DFT results

tetragonal TiRh6Ga (P4/mmm) was studied in DFT-r2SCAN, where its mean Ti Bader volume equals 8.8 Å3, its mean Rh Bader volume equals 15.2 Å3 and its mean Ga Bader volume equals 10.8 Å3. monoclinic Rb2WBr4Cl2 (C2/m) was studied in r2SCAN+U+rVV10, where its size of the spin moment per tungsten atom with spin-orbit interaction included equals 1.22 μ_B. tetragonal VRuIr6 (P4/mmm) was studied in DFT-r2SCAN, where its number of electrons in occupied 3d states per V atom equals 3.8, its barycentre of the filled part of the V 3d band referenced to the Fermi energy equals -2.55 eV, its number of electrons in occupied 4d states per Ru atom equals 7.2, its barycentre of the filled part of the Ru 4d band referenced to the Fermi energy equals -3.34 eV, its number of electrons in occupied 5d states per Ir atom equals 7.8 and its barycentre of the filled part of the Ir 5d band referenced to the Fermi energy equals -3.90 eV. Sn-119 Mossbauer data on rhombohedral Na8SnSi6O18 (R-3m) was studied in DFT-r2SCAN, where its Sn isomer shift relative to CaSnO3 or SnO2 equals -0.17 mm/s, its nuclear quadrupole splitting of Sn equals 0.13 mm/s, its electric field gradient Vzz at Sn equals -1.62 ×10²¹ V/m² and its Sn quadrupolar asymmetry parameter ηQ equals 0.00. tetragonal LaMgCuSn2 (I-4m2) was studied in DFT-r2SCAN, where its E_form equals -0.46 eV/atom. monoclinic Ce(SeO3)2 (P2_1/c) was studied in DFT-r2SCAN, where its electric field gradient Vzz at Ce equals 7.55 ×10²¹ V/m² and its Ce quadrupolar asymmetry parameter ηQ equals 0.58. tetragonal La2ZnSnBi3 (P-4m2) was studied in r2SCAN+rVV10, where its λ_dip (reflectance) equals 690 nm and its reflectance at the dip minimum equals 41 %. La3SiN4F (Pnma) was studied in DFT-HSE06, where its calculated Eg^dir equals 3.14 eV and its bandgap calculated with spin–orbit coupling (SOC) equals 3.03 eV.